Relaxed structures from a DFT study of these cases:
- N on O's site with added H near the interface of amorphous Al2O3 on amorphous In3GaZn2O8
- N on O's site near the interface of amorphous Al2O3 on amorphous In3GaZn2O8

They can include metastable forms and reference structures, such as a clean host or a free molecule. Learned potentials proposed many of the starting structures, and made any amorphous part.

A periodic cell (Al52Ga10HIn30NO157Zn20, charge +1, net moment 1 μB), relaxed in r2SCAN:
271
Lattice="11 0 0 0 11 0 0 0 26.1985" pbc="T T T"
O 0.332 10.073 0.21
O 7.541 9.479 0.25
In 8.235 3.518 0.411
In 2.555 3.74 0.65
O 5.535 7.16 0.616
Zn 6.936 0.244 0.809
Zn 3.598 0.336 0.775
O 9.229 5.183 1
Ga 5.729 5.273 1.05
In 3.461 7.448 1.101
In 9.397 9.11 1.087
O 5.978 3.193 1.156
O 1.312 7.736 1.16
O 3.854 5.212 1.422
In 0.092 6.028 1.419
Zn 0.048 2.407 1.628
O 9.18 2.229 1.709
O 3.277 9.668 1.733
O 3.299 2.029 1.918
Zn 1.342 9.718 1.957
O 1.042 3.962 2.268
O 5.857 0.104 2.431
O 9.449 7.488 2.41
O 0.867 0.78 2.57
O 8.864 10.517 2.582
Zn 8.467 5.721 2.711
In 5.336 2.116 2.797
O 6.533 5.631 2.754
O 3.946 7.254 3.16
Zn 4.13 5.179 3.422
Ga 10.334 0.085 3.525
Ga 2.347 1.526 3.474
Zn 8.876 2.721 3.533
O 0.576 6.498 3.611
O 0.252 9.43 3.635
In 4.299 9.445 3.557
O 7.168 1.962 3.936
O 9.449 4.498 4.005
Ga 10.207 7.727 4.116
In 7.277 10.691 4.142
O 4.714 3.517 4.219
O 6.162 8.916 4.225
O 3.56 0.355 4.271
In 0.656 4.418 4.311
Zn 2.318 7.109 4.276
O 10.058 1.505 4.617
In 6.431 6.874 4.566
O 2.657 5.278 4.827
O 1.78 2.559 4.893
O 8.556 7.116 5.015
O 2.96 8.698 5.21
Zn 1.201 9.483 5.363
In 6.331 2.853 5.635
O 8.867 10.154 5.567
O 6.872 4.967 5.677
O 10.869 8.084 5.901
Zn 4.327 0.471 6.036
O 6.372 0.49 5.983
In 8.972 4.984 6.053
In 3.167 3.86 6.168
O 0.11 4.809 6.303
O 5.171 6.883 6.258
In 9.176 1.031 6.476
Zn 1.19 1.577 6.532
O 4.524 2.341 6.615
O 8.16 2.936 6.758
In 8.901 8.394 6.832
O 1.241 10.637 6.86
Zn 0.406 6.535 7.046
In 3.899 8.211 7.092
Zn 5.889 5.443 7.312
O 10.639 1.892 7.585
O 4.341 10.243 7.575
O 2.124 2.852 7.735
O 9.386 6.413 7.662
O 1.802 7.719 7.856
O 7.187 8.723 7.964
In 6.455 10.74 7.984
O 4.2 4.685 8.071
Ga 0.955 9.438 8.191
O 8.373 0.533 8.389
In 3.999 2.519 8.693
O 10.198 9.15 8.786
O 5.961 1.691 8.912
In 7.797 2.751 8.851
O 6.858 4.798 8.923
In 0.416 2.978 9.125
Zn 8.671 5.568 9.248
O 4.404 7.976 9.215
O 9.474 3.818 9.746
Zn 2.273 7.453 9.789
O 1.833 9.575 9.827
In 3.98 10.047 9.8
O 3.273 0.989 9.897
In 6.575 8.13 9.869
In 4.835 5.185 10.029
In 9.326 0.07 10.15
O 6.085 10.174 10.197
Ga 10.16 8.034 10.314
O 10.954 1.285 10.433
O 1.851 3.735 10.418
O 8.509 7.182 10.404
O 0.512 6.867 10.619
Zn 1.586 0.336 10.681
O 4.634 3.227 10.723
Zn 5.959 1.567 10.894
O 7.972 1.641 10.872
O 3.196 6.285 11.037
O 6.018 6.477 11.144
O 9.851 9.494 11.505
Ga 3.038 2.807 11.617
In 1.399 5.299 11.841
In 9.184 2.967 11.866
O 3.739 9.528 11.987
Zn 7.846 6.416 12.132
N 2.103 1.272 12.305
In 4.475 7.456 12.262
O 10.927 3.795 12.492
O 7.992 4.57 12.62
O 5.298 1.222 12.677
O 6.227 8.543 12.679
Zn 5.546 10.336 12.751
O 2.89 4.146 12.886
O 9.933 1.372 13.318
Ga 9.87 8.956 13.272
Ga 0.728 1.656 13.473
O 8.675 7.578 13.521
In 2.459 9.444 13.592
O 0.608 8.445 13.74
O 0.766 5.732 13.925
O 3.398 7.516 13.988
Ga 5.867 2.075 14.18
O 5.667 3.925 14.211
Al 10.927 4.245 14.193
Al 7.506 4.245 14.288
Zn 3.853 4.548 14.388
O 7.671 2.446 14.463
In 7.061 8.47 14.582
H 0.249 10.541 14.64
O 1.135 10.981 14.622
O 6.381 10.459 14.656
O 0.902 2.911 14.791
O 9.584 9.982 14.838
Al 0.711 7.117 14.926
O 9.409 4.502 15.054
In 9.097 1.136 15.252
O 7.254 5.742 15.35
O 3.04 9.429 15.635
Al 3.62 7.648 15.837
O 5.228 1.586 15.906
O 4.035 5.791 15.925
O 10.188 7.27 15.866
Al 8.945 5.989 15.965
O 5.587 7.705 15.952
O 1.9 6.894 16.17
Al 6.133 0.077 16.27
O 2.992 3.552 16.304
Al 9.763 8.972 16.333
Al 5.752 5.877 16.414
Al 1.863 10.514 16.371
Al 1.221 2.662 16.549
O 8.062 8.513 16.595
O 10.377 2.072 16.727
Al 2.351 5.214 16.705
O 7.81 0.412 16.797
O 2.084 1.161 16.857
Al 4.527 2.883 16.953
O 0.616 4.358 17.024
O 0.3 9.722 16.956
O 5.728 4.198 17.215
Al 9.766 3.611 17.401
O 5.472 9.87 17.378
O 8.86 5.187 17.54
Al 6.531 8.312 17.491
O 8.028 2.899 17.828
O 3.802 7.79 17.842
O 6.598 6.449 17.965
Al 7.248 4.465 18.125
O 2.586 10.266 18.186
Al 7.896 1.246 18.357
Al 4.09 9.423 18.369
O 4.2 2.055 18.454
O 2.515 5.343 18.453
Al 2.536 1.167 18.72
Al 0.81 9.644 18.708
O 1.411 2.611 18.756
Al 2.686 6.997 18.964
Al 1.077 4.412 19.099
O 6.45 0.629 19.171
O 10.187 3.529 19.189
O 1.304 8.031 19.184
O 6.802 8.592 19.243
O 10.123 9.131 19.28
O 9.314 0.908 19.368
O 0.795 0.249 19.543
Al 10.868 1.881 19.525
O 0.006 5.795 19.451
Al 7.18 6.854 19.698
O 7.474 4.779 19.871
Al 10.629 7.474 19.929
Al 5.061 1.584 19.976
Al 9.402 5.077 19.968
O 8.889 6.852 20.045
O 4.502 9.396 20.145
Al 6.351 10.034 20.309
Al 9.441 10.386 20.28
O 3.33 0.917 20.396
O 3.407 6.817 20.555
O 1.81 4.341 20.894
O 5.901 6.433 20.872
O 5.896 2.872 20.968
O 7.94 10.253 21.089
O 0.424 1.941 21.258
Al 6.105 4.675 21.327
Al 4.795 7.799 21.318
O 5.536 0.406 21.391
Al 0.931 0.23 21.48
O 2.049 9.856 21.538
Al 3.765 10.522 21.493
O 9.81 4.668 21.639
Al 2.913 5.528 21.645
O 0.111 7.468 21.64
O 10.39 10.438 21.74
O 6.136 8.826 21.967
Al 1.343 3.129 22.095
O 4.332 4.604 22.201
Al 6.482 1.712 22.313
Al 1.668 8.189 22.399
Al 0.076 5.787 22.54
O 3.589 8.307 22.593
O 8.145 2.31 22.692
Al 7.519 9.602 22.675
O 7.152 4.879 22.83
O 1.854 6.333 22.803
O 2.738 2.444 23.001
Al 8.788 4.115 22.983
O 0.609 4.074 23.34
O 3.95 10.941 23.301
O 0.995 0.457 23.425
Al 10.41 10.014 23.437
Al 4.115 3.432 23.517
O 8.941 8.915 23.478
O 6.99 0.105 23.573
O 5.558 2.417 23.689
O 9.778 5.902 23.78
Al 2.626 0.894 23.889
O 0.714 8.838 23.866
O 4.959 6.444 24.067
Al 6.507 5.772 24.241
Al 4.099 7.913 24.22
Al 8.524 1.527 24.267
Al 9.198 7.392 24.431
Al 5.376 10.809 24.359
O 9.807 0.336 24.57
O 9.315 3.367 24.605
O 7.504 7.125 24.849
O 5.342 9.104 24.824
Al 0.042 3.861 24.976
O 3.975 3.397 25.3
O 2.771 8.043 25.349
Al 0.506 0.613 25.368
O 2.324 0.626 25.562
Al 5.657 2.597 25.595
O 6.553 4.607 25.575
Al 0.981 8.417 25.629
O 7.433 1.792 25.656
O 5.159 0.774 25.835
O 10.226 7.778 25.803
Al 6.506 8.222 25.839
O 0.435 2.338 25.863
O 1 4.962 25.972

A periodic cell (Al52Ga10HIn30NO157Zn20, charge +1, net moment 1 μB), relaxed in r2SCAN:
271
Lattice="11 0 0 0 11 0 0 0 26.1985" pbc="T T T"
O 0.334 10.073 0.213
O 7.542 9.477 0.258
In 8.248 3.507 0.401
In 2.558 3.735 0.649
O 5.551 7.16 0.634
Zn 6.922 0.239 0.802
Zn 3.598 0.335 0.769
O 9.237 5.17 1.009
Ga 5.736 5.268 1.048
In 3.471 7.446 1.094
In 9.402 9.118 1.084
O 5.978 3.188 1.159
O 1.321 7.734 1.164
O 3.859 5.208 1.421
In 0.095 6.029 1.412
Zn 0.054 2.403 1.625
O 9.187 2.226 1.715
O 3.282 9.667 1.729
O 3.303 2.026 1.922
Zn 1.347 9.721 1.953
O 1.054 3.948 2.281
O 5.859 0.101 2.439
O 9.447 7.488 2.404
O 0.869 0.777 2.578
O 8.873 10.516 2.596
Zn 8.472 5.716 2.709
In 5.337 2.116 2.8
O 6.539 5.618 2.759
O 3.963 7.251 3.155
Zn 4.132 5.176 3.415
Ga 10.341 0.088 3.538
Ga 2.346 1.527 3.476
Zn 8.888 2.722 3.534
In 4.316 9.45 3.542
O 0.572 6.486 3.61
O 0.252 9.425 3.629
O 7.176 1.969 3.929
O 9.46 4.498 4.014
Ga 10.21 7.723 4.102
In 7.29 10.696 4.14
O 4.713 3.518 4.233
Zn 2.32 7.106 4.244
O 6.17 8.922 4.239
O 3.563 0.355 4.264
In 0.657 4.408 4.322
In 6.429 6.872 4.55
O 10.078 1.515 4.634
O 2.647 5.279 4.819
O 1.787 2.547 4.912
O 8.555 7.111 5.006
O 2.962 8.692 5.185
Zn 1.207 9.471 5.347
In 6.353 2.837 5.64
O 8.885 10.174 5.575
O 6.879 4.949 5.679
O 10.872 8.073 5.891
Zn 4.325 0.464 6.025
O 6.375 0.505 5.968
In 3.2 3.857 6.138
In 8.969 4.994 6.051
O 5.157 6.858 6.226
O 0.106 4.774 6.341
In 9.225 1.037 6.5
Zn 1.226 1.561 6.564
O 4.533 2.329 6.618
O 8.2 2.929 6.768
In 8.91 8.394 6.809
O 1.268 10.62 6.843
Zn 0.405 6.526 7.04
In 3.892 8.196 7.056
Zn 5.889 5.442 7.3
O 4.358 10.219 7.544
O 10.701 1.761 7.713
O 2.124 2.896 7.728
O 9.387 6.417 7.658
O 1.792 7.718 7.842
O 7.185 8.717 7.906
In 6.452 10.738 7.951
O 4.2 4.689 8.055
Ga 0.942 9.439 8.182
O 8.354 0.546 8.387
In 4.002 2.526 8.683
O 10.184 9.169 8.788
O 5.966 1.699 8.924
In 7.783 2.768 8.854
O 6.852 4.816 8.919
In 0.399 3.123 9.049
O 4.417 7.948 9.165
Zn 8.664 5.586 9.251
O 9.459 3.826 9.728
O 3.321 0.94 9.818
Zn 2.253 7.462 9.775
In 6.577 8.093 9.797
O 1.845 9.563 9.805
In 4.026 10.006 9.778
In 4.802 5.227 10.01
O 6.151 10.142 10.151
In 9.148 10.998 10.175
Ga 10.145 8.055 10.324
O 1.779 3.785 10.426
O 8.498 7.197 10.395
O 10.897 1.193 10.467
O 0.493 6.889 10.599
Zn 1.7 0.288 10.68
O 4.591 3.259 10.7
Zn 5.917 1.593 10.897
O 7.96 1.673 10.896
O 3.174 6.32 11.029
O 5.993 6.509 11.121
H 10.801 1.361 11.428
O 9.828 9.513 11.515
Ga 3.004 2.917 11.62
In 1.355 5.374 11.875
In 9.05 3.067 11.953
O 3.728 9.539 11.976
N 2.036 1.395 12.216
Zn 7.801 6.509 12.163
In 4.47 7.464 12.281
O 10.788 3.975 12.436
O 7.851 4.644 12.62
O 5.285 1.219 12.666
O 6.219 8.537 12.727
Zn 5.507 10.325 12.788
O 2.898 4.239 12.876
O 10.044 1.382 13.223
Ga 9.905 8.997 13.311
O 8.689 7.609 13.521
In 2.466 9.433 13.645
Ga 0.851 1.467 13.659
O 0.607 8.407 13.731
O 0.808 5.707 13.991
O 3.396 7.513 14.002
Ga 5.887 2.036 14.184
Al 10.912 4.237 14.165
O 7.72 2.433 14.334
O 5.653 3.881 14.267
Al 7.471 4.261 14.304
Zn 3.843 4.532 14.421
In 7.106 8.53 14.615
O 1.384 10.973 14.565
O 6.342 10.5 14.661
O 0.908 2.919 14.762
O 9.419 9.968 14.831
O 9.386 4.512 15.019
Al 0.709 7.117 14.955
In 9.128 1.102 15.189
O 7.242 5.741 15.369
O 3.07 9.391 15.711
O 5.244 1.602 15.918
O 4.036 5.798 15.94
O 10.175 7.284 15.87
Al 3.627 7.649 15.866
Al 8.943 5.992 15.959
O 5.6 7.714 15.964
O 1.897 6.901 16.203
Al 6.129 0.088 16.293
O 2.992 3.558 16.288
Al 9.753 8.997 16.328
Al 1.843 10.539 16.283
Al 5.749 5.894 16.433
Al 1.211 2.673 16.533
O 8.059 8.52 16.632
O 10.361 2.088 16.674
Al 2.344 5.219 16.711
O 7.813 0.439 16.774
O 2.049 1.169 16.873
O 0.288 9.747 16.93
Al 4.53 2.897 16.954
O 0.615 4.353 17.03
O 5.723 4.211 17.234
Al 9.757 3.606 17.404
O 5.478 9.879 17.399
O 8.867 5.188 17.533
Al 6.523 8.314 17.509
O 8.023 2.912 17.826
O 3.828 7.778 17.871
O 6.605 6.449 17.983
Al 7.249 4.482 18.131
O 2.579 10.285 18.202
Al 7.9 1.255 18.343
O 4.191 2.06 18.447
Al 4.072 9.431 18.358
O 2.518 5.336 18.46
Al 2.526 1.164 18.713
Al 0.816 9.654 18.676
O 1.405 2.611 18.781
Al 2.686 6.995 18.966
Al 1.081 4.409 19.105
O 6.453 0.643 19.165
O 10.179 3.526 19.191
O 1.306 8.038 19.17
O 6.804 8.594 19.259
O 10.127 9.132 19.266
O 9.313 0.914 19.36
Al 10.867 1.884 19.543
O 0.011 5.793 19.455
O 0.78 0.245 19.556
Al 7.189 6.861 19.71
O 7.481 4.785 19.88
Al 10.639 7.48 19.92
Al 5.057 1.595 19.966
Al 9.408 5.08 19.973
O 8.898 6.855 20.053
O 4.503 9.407 20.146
Al 6.353 10.046 20.302
Al 9.45 10.387 20.268
O 3.329 0.93 20.398
O 3.403 6.821 20.561
O 1.812 4.344 20.905
O 5.904 6.441 20.881
O 5.89 2.885 20.964
O 7.945 10.258 21.082
O 0.419 1.938 21.275
Al 6.107 4.685 21.328
Al 4.795 7.813 21.308
O 5.542 0.418 21.388
Al 0.93 0.224 21.472
O 2.058 9.86 21.55
Al 3.768 10.535 21.484
O 9.815 4.665 21.645
O 0.125 7.467 21.634
Al 2.915 5.532 21.653
O 10.389 10.431 21.739
O 6.133 8.837 21.976
Al 1.348 3.127 22.099
O 4.335 4.611 22.213
Al 6.478 1.728 22.3
Al 1.676 8.187 22.399
Al 0.083 5.787 22.54
O 3.594 8.294 22.598
O 8.144 2.307 22.689
Al 7.528 9.602 22.666
O 7.156 4.877 22.834
O 1.857 6.332 22.816
O 2.741 2.438 23.006
Al 8.79 4.105 22.982
O 0.617 4.072 23.345
O 3.957 10.938 23.299
O 0.991 0.448 23.435
Al 10.416 10.01 23.434
Al 4.115 3.43 23.52
O 8.945 8.912 23.478
O 7.006 0.104 23.581
O 5.562 2.417 23.689
O 9.793 5.903 23.787
Al 2.627 0.884 23.886
O 0.716 8.832 23.869
O 4.963 6.436 24.104
Al 6.516 5.768 24.247
Al 4.104 7.909 24.222
Al 8.502 1.494 24.256
Al 9.207 7.392 24.432
Al 5.384 10.804 24.354
O 9.803 0.326 24.572
O 9.314 3.365 24.605
O 5.346 9.101 24.83
O 7.514 7.12 24.856
Al 0.042 3.859 24.974
O 3.98 3.393 25.304
Al 0.504 0.612 25.36
O 2.776 8.045 25.352
O 2.325 0.626 25.562
Al 5.66 2.594 25.595
O 6.564 4.601 25.581
Al 0.986 8.415 25.629
O 7.433 1.785 25.659
O 5.163 0.768 25.833
O 10.232 7.775 25.81
Al 6.512 8.216 25.84
O 0.434 2.336 25.864
O 1.001 4.954 25.98

A periodic cell (Al52Ga10HIn30NO157Zn20, charge +1, net moment 1 μB), relaxed in r2SCAN:
271
Lattice="11 0 0 0 11 0 0 0 26.1985" pbc="T T T"
O 0.328 10.075 0.213
O 7.536 9.48 0.253
In 8.236 3.522 0.401
In 2.551 3.755 0.64
O 5.539 7.166 0.619
Zn 6.926 0.241 0.813
Zn 3.592 0.346 0.775
O 9.227 5.187 1.003
Ga 5.729 5.278 1.042
In 3.467 7.461 1.099
In 9.392 9.115 1.085
O 5.976 3.202 1.156
O 1.318 7.742 1.163
O 3.852 5.225 1.416
In 0.087 6.043 1.416
Zn 0.045 2.437 1.623
O 9.179 2.242 1.713
O 3.273 9.68 1.735
O 3.296 2.045 1.915
Zn 1.338 9.721 1.953
O 1.039 3.989 2.27
O 5.845 0.117 2.438
O 9.442 7.5 2.418
O 0.864 0.801 2.554
O 8.854 10.526 2.578
Zn 8.46 5.733 2.705
In 5.331 2.13 2.793
O 6.526 5.639 2.752
O 3.946 7.272 3.163
Zn 4.129 5.199 3.409
Ga 10.332 0.11 3.494
Ga 2.34 1.543 3.463
Zn 8.87 2.74 3.532
O 0.571 6.527 3.623
O 0.244 9.452 3.632
In 4.297 9.466 3.555
O 7.163 1.972 3.938
O 9.442 4.517 4.008
Ga 10.197 7.751 4.126
In 7.274 10.705 4.144
O 4.707 3.536 4.212
O 6.163 8.932 4.203
O 3.538 0.368 4.276
In 0.649 4.448 4.308
Zn 2.318 7.136 4.28
O 10.046 1.51 4.604
In 6.427 6.899 4.552
O 2.659 5.304 4.817
O 1.773 2.581 4.879
O 8.549 7.141 5.026
O 2.968 8.72 5.224
Zn 1.203 9.504 5.351
In 6.328 2.881 5.622
O 8.837 10.164 5.588
O 6.862 4.995 5.659
O 10.861 8.119 5.914
Zn 4.315 0.482 6.036
O 6.346 0.489 5.986
In 3.162 3.871 6.137
In 8.967 5.01 6.05
O 0.109 4.836 6.306
O 5.213 6.968 6.285
In 9.165 1.048 6.464
Zn 1.196 1.589 6.512
O 4.526 2.36 6.593
O 8.148 2.96 6.747
In 8.877 8.414 6.852
O 1.241 10.657 6.85
Zn 0.403 6.564 7.044
In 3.897 8.255 7.122
Zn 5.901 5.491 7.29
O 10.637 1.933 7.532
O 4.308 10.299 7.627
O 2.135 2.866 7.723
O 9.377 6.437 7.659
O 1.807 7.739 7.861
O 4.201 4.725 8.035
O 7.193 8.759 8.045
In 6.439 10.765 7.995
Ga 0.943 9.447 8.169
O 8.358 0.57 8.379
In 4.031 2.57 8.652
In 7.803 2.776 8.845
O 10.194 9.173 8.787
O 5.958 1.733 8.924
O 6.853 4.831 8.905
In 0.397 3.008 9.08
Zn 8.662 5.603 9.249
O 4.367 8.016 9.266
O 9.47 3.849 9.709
Zn 2.324 7.486 9.803
O 1.83 9.63 9.799
In 3.947 10.128 9.851
O 3.229 1.121 9.965
In 4.872 5.25 9.97
In 6.582 8.203 9.971
In 9.287 0.071 10.145
O 6.05 10.248 10.206
Ga 10.169 8.06 10.324
O 10.881 1.339 10.388
O 1.825 3.745 10.411
O 8.522 7.2 10.421
O 0.549 6.913 10.587
Zn 1.444 0.286 10.712
O 4.618 3.303 10.72
Zn 5.981 1.629 10.916
O 7.973 1.66 10.875
O 3.211 6.26 11.088
O 6.019 6.498 11.166
Ga 2.981 2.593 11.386
O 9.879 9.524 11.509
In 9.246 2.949 11.85
In 1.381 5.329 11.8
O 3.706 9.546 12.001
Zn 7.884 6.367 12.139
N 1.964 1.27 12.276
In 4.486 7.496 12.296
O 10.872 3.994 12.428
H 3.909 4.385 12.371
O 7.941 4.507 12.573
O 6.248 8.605 12.643
O 5.25 1.25 12.662
O 3.109 4.067 12.819
Zn 5.5 10.366 12.767
Ga 9.908 8.959 13.289
O 9.961 1.44 13.351
O 8.679 7.569 13.482
Ga 0.768 1.416 13.673
O 0.612 8.353 13.694
In 2.44 9.45 13.656
O 0.981 5.63 13.988
O 3.404 7.527 14.008
Ga 5.852 2.047 14.193
O 5.627 3.9 14.172
Al 10.965 4.217 14.16
Al 7.491 4.212 14.258
O 7.647 2.422 14.485
Zn 3.799 4.367 14.592
In 7.117 8.531 14.568
O 1.303 10.931 14.609
O 0.976 2.9 14.747
O 6.329 10.486 14.655
O 9.399 9.919 14.81
Al 0.75 7.069 14.915
O 9.435 4.514 14.976
In 9.078 1.075 15.237
O 7.249 5.691 15.331
O 3.065 9.391 15.719
O 10.199 7.239 15.814
O 5.203 1.582 15.925
Al 8.948 5.966 15.921
Al 3.629 7.645 15.866
O 5.614 7.696 15.932
O 4.028 5.791 15.956
O 1.895 6.902 16.212
Al 6.106 0.071 16.287
O 3.011 3.547 16.304
Al 9.767 8.945 16.294
Al 1.824 10.52 16.305
Al 5.759 5.873 16.4
Al 1.195 2.646 16.529
O 8.076 8.461 16.608
O 10.366 2.082 16.674
Al 2.327 5.224 16.735
O 7.787 0.398 16.803
O 2.045 1.154 16.89
O 0.272 9.714 16.946
Al 4.536 2.864 16.998
O 0.631 4.336 17.026
O 5.727 4.183 17.212
Al 9.752 3.586 17.412
O 5.474 9.853 17.389
O 8.863 5.162 17.498
Al 6.533 8.293 17.486
O 8.02 2.885 17.837
O 3.83 7.763 17.871
O 6.604 6.424 17.961
Al 7.251 4.464 18.114
O 2.571 10.262 18.214
Al 7.881 1.231 18.363
Al 4.073 9.415 18.358
O 4.178 2.042 18.482
O 2.516 5.324 18.477
Al 2.507 1.14 18.737
Al 0.806 9.632 18.691
O 1.4 2.601 18.799
Al 2.691 6.986 18.975
Al 1.08 4.394 19.123
O 6.433 0.621 19.178
O 10.172 3.514 19.195
O 1.303 8.016 19.179
O 6.803 8.575 19.243
O 10.128 9.116 19.294
O 9.305 0.898 19.368
O 0.002 5.775 19.456
O 0.776 0.237 19.558
Al 10.857 1.872 19.551
Al 7.182 6.841 19.694
O 7.477 4.766 19.867
Al 10.633 7.461 19.927
Al 5.042 1.567 19.995
Al 9.4 5.064 19.981
O 8.891 6.836 20.047
O 4.502 9.387 20.147
Al 6.346 10.019 20.303
Al 9.443 10.374 20.28
O 3.313 0.902 20.423
O 3.402 6.809 20.571
O 1.805 4.338 20.917
O 5.9 6.42 20.867
O 5.887 2.862 20.974
O 7.936 10.246 21.085
O 0.41 1.93 21.282
Al 6.103 4.666 21.323
Al 4.798 7.792 21.313
O 5.533 0.393 21.403
Al 0.926 0.217 21.479
O 2.037 9.841 21.549
Al 3.756 10.495 21.503
O 0.116 7.448 21.64
O 9.808 4.655 21.652
Al 2.913 5.523 21.663
O 10.38 10.435 21.75
O 6.14 8.812 21.972
Al 1.34 3.117 22.107
O 4.333 4.597 22.211
Al 6.477 1.704 22.311
Al 1.665 8.179 22.402
Al 0.081 5.778 22.549
O 3.594 8.313 22.59
O 8.139 2.299 22.694
Al 7.522 9.594 22.672
O 7.15 4.871 22.829
O 1.86 6.331 22.824
O 2.735 2.432 23.011
Al 8.779 4.093 22.982
O 0.614 4.071 23.348
O 3.944 10.93 23.311
O 0.986 0.441 23.44
Al 10.413 10.015 23.445
Al 4.113 3.419 23.52
O 8.943 8.914 23.486
O 6.999 0.1 23.582
O 5.556 2.402 23.694
O 9.794 5.899 23.797
Al 2.619 0.882 23.894
O 0.707 8.825 23.871
O 4.962 6.45 24.071
Al 6.509 5.773 24.235
Al 4.101 7.919 24.217
Al 8.502 1.501 24.267
Al 9.206 7.391 24.435
Al 5.377 10.811 24.36
O 9.8 0.332 24.582
O 9.306 3.366 24.606
O 7.509 7.122 24.85
O 5.345 9.106 24.825
Al 0.03 3.873 24.976
O 3.978 3.399 25.303
Al 0.497 0.621 25.373
O 2.775 8.053 25.351
O 2.315 0.636 25.57
Al 5.655 2.595 25.597
O 6.554 4.609 25.572
Al 0.982 8.417 25.63
O 7.427 1.789 25.663
O 5.157 0.772 25.84
O 10.227 7.775 25.816
Al 6.509 8.22 25.834
O 0.428 2.35 25.865
O 0.993 4.972 25.973
